Calculated properties

According to LDA, a neutral antimony-on-scandium antisite defect ($\mathrm{Sb_{Sc}}$) in orthorhombic CrO$_8$SbSc$_2$ (space group Cmmm) (24-site supercell, all Δμ = 0 relative to the elemental phases) (remark: doubtful: it includes the strain energy of another functional's geometry) has an energy of formation of 5.70 eV.
According to HSE06, the (11-20) surface of BaHfAu2Ga2 (space group P-6m2) (4.4 Å film) (remark: doubtful: it includes the strain energy of another functional's geometry) has a surface energy γ of 1.13 J/m^2.
At the LDA level, a neutral aluminum vacancy defect ($\mathrm{Vac_{Al}}$) (site 6 of 6) in trigonal Al$_6$As$_3$PSb$_2$ (space group P3m1) (48-atom supercell) (remark: doubtful) shows a total magnetization of the cell of 0.104 μB and a highest spin moment of any atom of 0.009 μB.
At the r2SCAN level, orthorhombic Mg-Cu-Al compound MgCu$_6$Al (space group Amm2) shows an average volume per atom of 12.5 Å3/atom.
At the SevenNet-l3i5+D3(BJ) (machine-learned potential) level, monoclinic CdMg$_2$Se$_4$TeZn$_2$ (space group Cm) shows an E$_{form}$ of -0.76 eV/atom.
At the optB86b-vdW level, a neutral carbon vacancy defect ($\mathrm{Vac_{C}}$) (site 2 of 2) in orthorhombic C$_4$NZr$_5$ (space group Immm) (30-atom supercell) shows a near-Fermi-level density of states (DOS, window half-width ≈ 0.4 eV) of 0.215 states/eV per atom.
According to r2SCAN, monoclinic AgGeP$_3$Si(010) (space group Cm) (3.8 Å slab) has a mean NN distance of 2.240 angstrom, a distance between the top and bottom atomic planes of the slab of 2.462 angstrom and a minimum atomic pair distance r$_{min}$ of 2.171 angstrom.
According to AM05, a neutral scandium-on-magnesium antisite defect ($\mathrm{Sc_{Mg}}$) in tetragonal Mg-Sc-Pd compound MgScPd$_6$ (space group P4/mmm) (32-atom supercell) has a near-Fermi-level density of states (DOS, window half-width ≈ 0.4 eV) of 0.801 states/eV per atom.
At the PBEsol level, rhombohedral barium gold germanide BaAu$_6$Ge(10$\bar{1}$0) (space group R$\bar{3}$m) (9.8 Å slab) shows a work function φ of 4.09 eV.
At the r2SCAN level, silicon substituting for aluminum ($\mathrm{Si_{Al}}$) in monoclinic Au-Zn-Al compound Au$_2$Zn$_2$Al (space group P2/c) (sublattice concentration 1/6) shows a ΔE$_{sub}$ of 1.12 eV.
According to r2SCAN+rVV10, tetragonal Fe-Ir compound Fe$_7$Ir (space group I4/mmm) (remark: doubtful: it includes the strain energy of another functional's geometry) has an E$_{form}$ of -0.09 eV/atom.
According to vdW-DF-cx, tetragonal niobium ruthenium germanide NbRu$_3$Ge$_2$ (space group P4/mmm) (remark: doubtful: it includes the strain energy of another functional's geometry) has an E$_{form}$ of -0.26 eV/atom.
According to HSE03, cubic Y-Rh-Al compound Y$_4$RhAl (space group F$\bar{4}$3m) has a near-Fermi-level density of states (DOS, window half-width ≈ 0.4 eV) of 0.682 states/eV per atom.
According to r2SCAN+SOC, aluminum substituting for boron ($\mathrm{Al_{B}}$) in tetragonal BCo$_2$SiZr (space group I4mm) (sublattice concentration 1/5) (remark: doubtful: it includes the strain energy of another functional's geometry) has a ΔE$_{sub}$ of 1.09 eV.
According to r2SCAN+D3(BJ), hexagonal Sr-Zn compound SrZn$_2$(10$\bar{1}$0) (space group P6$_3$/mmc) (10.0 Å slab) has a near-Fermi-level density of states (DOS, window half-width ≈ 0.2 eV) of 0.579 states/eV per atom.
According to HSE12, tetragonal ordered Mg$_{0.5}$Hg$_{0.5}$Se(110) (space group I$\bar{4}$2d) (8.5 Å slab) has an EA of 3.93 eV.
At the r2SCAN level, a neutral rhodium-on-magnesium antisite defect ($\mathrm{Rh_{Mg}}$) in cubic Mg-Zr-Rh-Al compound MgZrRhAl (space group F$\bar{4}$3m) (32-atom supercell) shows a total magnetization of the cell of 1 μB and a highest spin moment of any atom of 0.450 μB.
At the HSE06 level, tetragonal Ca$_4$NSb$_2$ (space group I4/mmm) (remark: doubtful: it includes the strain energy of another functional's geometry) shows an E$_{form}$ of -1.03 eV/atom.
At the PBEsol level, a neutral C vacancy (site 2 of 4) in Ta6NbVC4 (space group P3m1) (48-atom cell, from the pure elements) shows an energy of formation of 3.14 eV.
At the N12 level, a neutral Cu interstitial in Mg2Zn3S4Te (space group Cm) (30-atom cell) (remark: doubtful: the moment doesn't fit the electron count, so bands are partly filled on this k-mesh) shows a total magnetization of the cell of 0.874 μB and a highest spin moment of any atom of 0.048 μB.
According to r2SCAN, a neutral H interstitial in ScRuRh2B (space group P4/mmm) (30-atom cell) has a near-Fermi-level density of states (DOS, window half-width ≈ 0.4 eV) of 0.505 states/eV per atom.
According to HISS, monoclinic Ge$_2$Si(100) (space group C2) (8.3 Å thick hydrogen-passivated film) has a computed direct gap E$_g$,dir of 2.629 eV.
According to PBEsol, tetragonal Mg-Zn compound Mg$_5$Zn(110) (space group P4/mmm) (4.5 Å slab) has a surface energy γ of 0.79 J/m^2.
According to HSE12s, rhombohedral Ti-Pt-Cu compound Ti$_2$Pt$_3$Cu$_3$(10$\bar{1}$0) (space group R32) (10.1 Å slab) has a work function φ of 4.34 eV.
According to LDA, trigonal Ca-Zn-Bi compound CaZn$_2$Bi$_2$(10$\bar{1}$1) (space group P$\bar{3}$m1) (10.4 Å slab) has a VBM depth below vacuum of 4.12 eV.
At the PBEsol level, nitrogen substituting for oxygen ($\mathrm{N_{O}}$) in cubic BNbO$_4$ (space group F$\bar{4}$3m) (sublattice concentration 1/16) shows a ΔE$_{sub}$ of 5.16 eV.
According to HISS, hexagonal V-Pd compound VPd$_3$(0001) (space group P6$_3$/mmc) (6.6 Å slab) (remark: doubtful: the cells may be in different spin or electronic states, so their differences needn't come from the stated change) has a work function φ of 4.62 eV.
According to r2SCAN, gold substituting for palladium ($\mathrm{Au_{Pd}}$) in monoclinic magnesium rhodium palladium boride MgRh$_2$PdB (space group P2/m) (sublattice concentration 1/6) has a near-Fermi-level density of states (DOS, window half-width ≈ 0.4 eV) of 0.702 states/eV per atom.
At the HSE06 level, monoclinic Fe-Co-Pt compound FeCoPt$_2$ (space group Cm) (remark: doubtful: it includes the strain energy of another functional's geometry) shows an E$_{form}$ of -0.39 eV/atom.
At the HSE06 level, cubic rubidium silver nickel fluoride Rb$_2$AgNiF$_6$(110) (space group Fm$\bar{3}$m) (5.9 Å slab) (remark: doubtful: it includes the strain energy of another functional's geometry) shows a surface energy γ of 0.27 J/m^2.
According to PBEsol, Sn substituting for Al (site 7 of 7) in Al7As5Sb2 (space group R3m) (1 in 21) has a computed gap between the highest occupied and lowest unoccupied levels of 0.000 eV.
At the r2SCAN level, a neutral Fe vacancy (next to 4 Fe, 6 Ni and 2 Pt) in Fe6PtNi5 (space group Cmmm) (36-atom cell, from the pure elements) shows an energy of formation of 1.78 eV.